Simulation summary

Crystal	Functional	Sc–I distance in the transition state, breaking bond [Å]	ν_imag of the transition state (magnitude, slab frozen) [cm^-1]	Q_ads^TS (Bader, net) [e]	ΔZPE‡ (forward) [eV]
dissociation of adsorbed ScI₃ into adsorbed ScI₂ and I on the Al/Sc-terminated Al₃Sc(111) surface	rev-vdW-DF2	4.48	33	-0.47	-0.01